O31Se16 (C2) / r²SCAN+rVV10 / mass per unit volume 4.23 g cm⁻³ / decomposition energy ΔE_d (compound minus competing phases) 19 meV/atom / cohesive energy E_c 3.53 eV/atom
GaRh3Sb (P-6m2) / DFT-r2SCAN / mass per unit volume 10.07 g cm⁻³ / decomposition energy ΔE_d (compound minus competing phases) 125 meV/atom / cohesive energy E_c 4.71 eV/atom / density of states at the Fermi level 0.89 per eV per atom
InNi3SbSn4 (P-3m1) / DFT-r2SCAN / mass per unit volume 8.14 g cm⁻³ / decomposition energy ΔE_d (compound minus competing phases) 55 meV/atom / cohesive energy E_c 3.66 eV/atom / density of states at the Fermi level 0.42 per eV per atom
Na2Mo3Se4 (P-1) / DFT-r2SCAN / mass per unit volume 5.73 g cm⁻³ / decomposition energy ΔE_d (compound minus competing phases) -4 meV/atom / cohesive energy E_c 4.10 eV/atom